Within r²SCAN, orthorhombic intermetallic V₁₂FeGa₃ (Pmmm, #47) is found to have a closest V–V contact distance of 2.20 Å, a V–Fe nearest-neighbor distance of 2.58 Å and a V–Ga nearest-neighbor distance of 2.63 Å.
Within r2SCAN+U, monoclinic CrCsP₂O₇ (P2₁/c, #14) is found to have a density of states effective mass for electrons of 5.8 m0, a conduction-band effective DOS at 300 K of 3.5e+20 per cm³, an energy of the next same-spin conduction band above the lowest conduction band of 0.00 eV, a valence-band hole effective mass of 7.6 m0, a density of states effective mass of holes of 13 m0 and a valence band effective density of states Nv at 300 K of 1.2e+21 per cm³.
CrSnS3 (P21/m) was studied in r2SCAN+rVV10, where its DOS-weighted average of E − EF over occupied S 3p states equals -3.73 eV.
monoclinic Na₂PaI₈ (sodium protactinium iodide) (C2/m, #12) was studied in r2SCAN+rVV10, where its density of states at the Fermi level equals 0.047 per eV per atom.